Calculated properties

Compound; Symmetry; System; Functional; Remark; ⁹¹Zr dipolar hyperfine term T (A∥ = a_iso + 2T) [MHz]
ordered Hf0.5Zr0.5O2; Pc; substitutional Sr impurity at the Hf site adjacent to a substitutional La impurity at the Zr site (Sr_Hf–La_Zr), polar orthorhombic phase, Hf and Zr in alternate (001) planes, charge 0, spin 1/2, about C1 symmetry, nucleus: Zr with 8 O at 2.03 to 2.59 Å, 2.2 Å from the atom with the most spin; hybrid DFT (HSE06); "the defect's images may have set the spin's place; the isotropic part lacks core polarization"; 0.75
baddeleyite (O2Zr); -; substitutional Cl impurity at the O site adjacent to a substitutional C impurity at the O site (Cl_O–C_O), charge -2, spin 1/2, on the O site with 4 Zr at a mean 2.21 Å and the O site with 3 Zr at a mean 2.09 Å, about C1 symmetry, nucleus: Zr with 7 O at 2.06 to 2.29 Å, 5.55 Å from the atom with the most spin; DD-PBE0 on HSE06 geometries; "hardly checked against measurements for such a metal; the orbital term is left out, and may be large; the isotropic part lacks core polarization"; 0.34